With PBEsol, we obtain for the band of the antisymmetric Ru-C stretch of CH bonded to two C and two Ru (mixed with the antisymmetric Ru-C stretch of CH bonded to two C and Ru; one mode per cell) at the reacting site after the step RuCp2 → C10H9Ru* + H* (RuCp2 dissociates at a C-H bond of a ring) on clean (0001) surface of ruthenium (computational cell 1.0 nm² in area) (remark: the product may have lower forms) a mean length of the stretching bonds of 2.169 Å.

With optB88-vdW on rev-vdW-DF2 geometries, we obtain for an ordered monolayer of the carboxylic acid C12H25NO2 (R-COOH → RCOO* + ½ H2, R = 11-aminoundecyl) on bare Au(111) (4.58 molecules per nm², 1 per cell) (remark: not checked against measurements; without the herringbone reconstruction) a reaction energy per molecule (from the uncoated surface and the gas, negative if favourable) of -1.18 eV.

With a mean-field microkinetic model on optB88-vdW//rev-vdW-DF2 (worse than guessing on published processes), we obtain for thermal atomic layer deposition of CoAl from CoCl2, followed by Al(CH3)2Cl and then H2, on the mixed Al/Co-terminated CoAl(110) surface (doses: 10 Pa for 2 s then 100 Pa for 10 s then 100 Pa for 10 s, with 5 s purges) (remark: this model missed its lab check; growth may be false or begin too cold, as the functionals may put it too far downhill; growth from the precursor alone may be false; self-limited growth, off the film's composition) a net Al growth per cycle (400 °C) of 3.6 atoms/nm².

With rev-vdW-DF2, we obtain for CH3N(CH3)CH2C(CH2)O(ads) on the mixed Ni–Si termination of NiSi(010) (unit cell edges b < a < c) a longest C-N bond length within the adsorbate of 1.52 Å.

With G0W0@ωB97X-D3(BJ)//ωB97X-D3(BJ), we obtain for gaseous SnH3(vinyl) (name: trihydrido(vinyl)tin) a binding energy of occupied level 1 (counted from the highest, with levels of like energy grouped) of 10.4 eV.

With HSE06-D3(BJ)//r2SCAN+rVV10, we obtain for the reaction Hf* + 4 F* + 3 SiH4(g) → Hf vacancy + HfH3F(g) + 3 SiH3F(g) at a top Hf atom (originally bonded to 6 F; already out on the surface, 6.3 Å from its lattice site) on fluorinated monoclinic HfO2(-111), with 18.3 F per nm² (in a rebuilt form of the surface, 1.31 nm² cell) (remark: r2SCAN+rVV10 missed its lab check on which materials etch; the surface has many rebuilt forms, and lower ones may exist; the surface is metastable, as it has a lower form) an overall reaction energy per atom removed of 5.86 eV.

Calculations on a defect pair of magnesium incorporated on the boron sublattice and magnesium incorporated on the boron sublattice in BN (boron nitride) (F-43m, #216) (charge -1, spin 1/2, about C2v symmetry, nucleus: N with 3 B at 1.51 to 1.53 Å and 1 Mg at 1.84 Å, 2.75 Å from the atom with the most spin, mean of 2 alike) with r2SCAN on HSE06 geometries yield a quadrupole coupling eQVzz/h of ¹⁴N of -2.53 MHz and a net spin on the atom (in its Voronoi cell) of 0.106 electrons.

Calculations on an H atom (neighbours Ga at 1.62 Å (which has 3 O), Zn at 1.90 Å (3 O); nearest O at 2.66 and 2.79 Å) at an O vacancy holding two H (charge 0; as two H on metals; the missing O was bonded to 1 In and 3 Zn; nearest metals Zn at 1.8 Å, In at 1.9 Å, Zn at 2.0 Å, Zn at 3.2 Å and Zn at 3.2 Å) in amorphous InGaZnO4 of low density (4.75 g/cm³) with HSE06 on r2SCAN geometries (remark: such values missed their lab check, which had only other elements; a learned potential made the glass; includes a lasting rearrangement of the glass) yield a quadrupole coupling C_Q of ²H of 0.080 MHz and a field-gradient asymmetry η of 0.05.

Calculations on Se-doped AlAs (F-43m, 6.8×10²⁰ cm⁻³, 3.12% of As sites substituted) (periodic dopants in the neutral charge state, lattice vectors of the r2SCAN-relaxed undoped host, spin-orbit effects omitted) with TASK on r2SCAN geometries (remark: not checked against measurements) yield a Fermi level above the conduction band edge (undoped host with as many electrons in rigid bands) of 0.351 eV and a density of states at the Fermi level (undoped host with as many electrons in rigid bands) of 3.3e+21 per eV per cm³.

Calculations on a Ta atom (in Cl4Ta; bonded to 4 Cl, and to 2 O of the surface) of reacted TaCl5 (split into Cl4Ta (on Hf and O) and Cl (on Hf)) on clean m-HfO2(001) (surface coverage 0.95 nm⁻²) with PBEsol ΔSCF on r2SCAN+rVV10 geometries (remark: not checked against measurements; the surface is metastable, as it has a lower form; other products may be lower; less sure for a transition metal in a compound) yield a core-level Ta 4f7/2 binding-energy shift (relative to Ta bonded to 5 Cl in gaseous TaCl5) of -1.55 eV.

Calculations on the gas-phase protolysis Ta(CH3)3ClF + HF → Ta(CH3)3F2 + HCl with transition-state theory with Eckart tunneling on r2SCAN-D4//ωB97X-D3(BJ) (remark: the same calculation in ωB97M-V missed its lab check on rates) yield a log10 of the rate constant in cm³ molecule⁻¹ s⁻¹ (100 °C, high-pressure limit) of -15.0, a log10 of the rate constant in cm³ molecule⁻¹ s⁻¹ (200 °C, high-pressure limit) of -14.7, a log10 of the rate constant in cm³ molecule⁻¹ s⁻¹ (300 °C, high-pressure limit) of -14.4 and a log10 of the rate constant in cm³ molecule⁻¹ s⁻¹ (400 °C, high-pressure limit) of -14.2.

With optB88-vdW//rev-vdW-DF2, we obtain for the elementary step COOH* → CO2* + H* on the Si-terminated (210) surface of HfSi (cell with b < c < a) (remark: the same calculation in rev-vdW-DF2 missed its lab check) an activation barrier from the adsorbed reactant of 0.54 eV.

With HSE06+D3(BJ), we obtain for V_O near the interface of amorphous Al2O3 deposited on monolayer MoS2 (d = 2.8 Å from interface 2 into a-Al2O3, local coordination 3 × Al) (remark: one site in one model; a nearby site is lower; a lower state of another sort isn't counted; includes a wider rearrangement of the stack; a lower structure may be missing; this method missed its lab check) an effective correlation energy U (charge +1) of 0.05 eV.

Calculations on the etch step (*Ge)2(*GeCl)SiCl + Cl(g) → (*Ge)(*GeCl)SiCl2 + *Ge• (Cl• breaking the Si-Ge back bond, from the Si side; Ge in place of three of the site's Si neighbours) on Si(100)-(2×1), with one Cl on each dimer atom (1.18 nm² cell) with rev-vdW-DF2//r2SCAN+rVV10 (remark: not checked against measurements; without the halogen atom's spin-orbit coupling) yield an adsorption energy before reaction (negative if bound) of -0.39 eV.

Calculations on an O vacancy near the interface of orthorhombic HfO2(100) on amorphous Al2O3 (4.6 Å into the orthorhombic HfO2 from interface 2, at a site bonded to 3 Hf) with r2SCAN (remark: one site in one model; a metastable level in HSE06; the same calculation in HSE06 missed its lab check) yield a transition level above valence band of orthorhombic HfO2 (0/-1) of 4.59 eV and a transition level above valence band of orthorhombic HfO2 (-1/-2) of 4.36 eV.

Calculations on a Ga atom (bonded to 5 O; to 4 O without the defect; 3.67 Å from the defect) at interstitial H (charge -1; as H on metal; nearest metals Zn at 1.6 Å, Ga at 1.7 Å, Ga at 3.2 Å, Ga at 3.5 Å and Zn at 3.6 Å) in amorphous multicomponent oxide with In, Ga and Zn cations in a mole ratio of 2:3:1 with r2SCAN (remark: not checked against measurements; a learned potential made the glass; usually not the lowest form at this charge; without the cell's charged background, about 0.2 eV higher per unit of positive charge; with the core hole its sign may differ) yield an initial-state Ga 1s binding-energy shift (relative to its element's mean in the defect-free film) of -0.24 eV and an initial-state Ga 1s binding-energy shift (relative to the same atom without the defect) of -0.33 eV.